First-principles data

DFT (PBEsol) predicts that Ga3AlPSb3 (No. 156) has a compression modulus of 58 GPa.
r2SCAN meta-GGA gives the point defect P(Te) in Cd2HgS2Te (No. 119) (1 in every 5 substituted) (remark: doubtful) a M_tot per cell of 0.500 μ_B and a highest spin moment of any atom of 0.128 μ_B.
PBEsol+DMFT predicts that PdNiAuIn2 (No. 156) has a maximum dynamically screened moment of a d shell in the paramagnetic state of 0.069 μ_B and a max. d-shell μ_inst of 0.964 μ_B.
HISS predicts that a (10-10) film of TaW6 (about 10 Å thick ({541} on the underlying cubic axes), with Mo for the outermost W) has a calculated bandgap of 0.00 eV.
DFT (PBEsol) gives the neutral point defect V(N) (site 5 of 8) in Sc3In3Ga2N8 (No. 8) (48-site supercell, all Δμ = 0 relative to the elemental phases) a formation energy E_f of 2.29 eV.
r2SCAN meta-GGA predicts that the point defect Bi(Te) in Mg3HgTe4 (No. 215) (1 in every 16 substituted) has a cell parameter a of 6.504 Å, a mean distance between the dopant and its 4 nearest neighbours of 2.846 Å and a ΔV/V (per-atom volumes) of 0.574 %.
DFT-LDA gives the neutral point defect V(Cu) (site 1 of 2) in NbCu2 (No. 194) (36-atom supercell, Cu-rich conditions) (remark: doubtful: it includes the strain energy of another functional's geometry) a formation energy E_f of 2.02 eV.
PET-OMat-S (machine-learned potential) gives TiSn2S2TeSe3 (Cm) (remark: doubtful: it includes the strain energy of another functional's geometry) a formation energy per atom of -0.50 eV/atom.
DFT (PBEsol) predicts that NbAu4(101) (No. 139) (5.7 Å slab) has a calculated bandgap of 0.00 eV.
DFT (PBEsol) gives SrCuTaS4(110) (No. 11) (9.2 Å slab) an ionization energy of 5.57 eV.
HSE06 hybrid DFT gives Pd3Ni (No. 139) (remark: doubtful: the run may have ended in a false, metastable or unconverged electronic or spin state) a net magnetic moment μ of 0.49 μB per atom.
r2SCAN+D3(BJ)-ATM gives MgVN2(10-10) (No. 166) (5.0 Å slab) (remark: doubtful: it includes the strain energy of another functional's geometry) a surface formation energy of 2.51 J/m2.
vdW-DF2 gives CrCo5(010) (No. 8) (6.2 Å slab) (remark: doubtful: it includes the strain energy of another functional's geometry) a surface formation energy of 2.13 J/m2.
HSEsol gives Bi substituting for Nb in Ba2AlNbO6 (Fm-3m) (1 in 4) a calculated largest gap near E_F of 3.632 eV and a calculated gap between the highest occupied and lowest unoccupied levels of 3.632 eV.
DFT (PBEsol) predicts that a neutral O interstitial in Zr4AlN2 (Cmcm) (28-atom cell) (remark: doubtful: it relaxed to a cell whose proportions differ from the given one's by over 8%) has an electronic DOS in a window of about ±0.4 eV centered on the Fermi energy of 0.388 states/eV per atom.
SevenNet-0 (machine-learned potential) predicts that K3OBr(100) (No. 127) (10.9 Å slab) has a surface formation energy of 0.19 J/m2.
r2SCAN+rVV10 predicts that the neutral point defect V(Au) in Ba2AuO2I (No. 166) (24-site supercell, all Δμ = 0 relative to the elemental phases) (remark: doubtful: it includes the strain energy of another functional's geometry) has a formation energy E_f of 2.30 eV.
DFT-LDA predicts that a neutral F vacancy (next to 2 V) in Rb2VF4 (I4/mmm) (28-atom cell) (remark: doubtful: the moment doesn't fit the electron count, so bands are partly filled on this k-mesh) has a M_tot per cell of 0.523 μ_B and a highest spin moment of any atom of 2.926 μ_B.
r2SCAN+rVV10 predicts that Ni substituting for Ag in Ca2Ag6Zn (P-3m1) (1 in 18) (remark: doubtful: it includes the strain energy of another functional's geometry) has a substitutional energy of 0.54 eV.
DFT (PBEsol) predicts that the point defect Hg(Ga) in Y2Zn4GaAl3 (No. 115) (1 in every 4 substituted) has an electronic DOS in a window of about ±0.4 eV centered on the Fermi energy of 0.274 states/eV per atom.
HSE06 hybrid DFT gives zircon-type LuVO4 (I41/amd) a median energy of optical excitations of 9.264 eV.
HSE06 hybrid DFT gives YCo2Si2 (No. 139) a calculated bandgap of 0.00 eV.
DFT (PBEsol) predicts that Mo2VO6(001) (No. 136) (12.5 Å slab) has a workfunction of 3.97 eV.
HSE12s+SOC gives the (100) surface of CaPdPtGe2 (I-4m2) (6.4 Å film) a calculated bandgap of 0.00 eV.